Within r2SCAN+rVV10, the reaction Si2H5* + H* → SiH2* + SiH4(g) (elimination from an adsorbed fragment; the group's SiH3 leaves with the other site's H) at neighbouring atoms of two dimers in one row (Si-Si2H5 and Si-H) on otherwise H-terminated Si(001)-(2×1) (2.36 nm² surface cell) is found to have a zero-point correction to the activation barrier of -0.10 eV and a zero-point correction to the reaction energy (to the separated products) of -0.04 eV.
Within r2SCAN+rVV10, the reaction O-H* + O-Si(SiCl3)Cl2* → (O)2Si(SiCl3)Cl* + HCl (later ligand exchange; following O-H* + Si2Cl6 → O-Si(SiCl3)Cl2* + HCl; the grafted Si is bonded to one O of the surface; SiCl3 = trichlorosilyl) on amorphous SiO2 with 4.1 OH per nm² (1.45 nm² cell) (remark: one patch of a glass that a learned potential made) is found to have a zero-point correction to the activation barrier of -0.02 eV.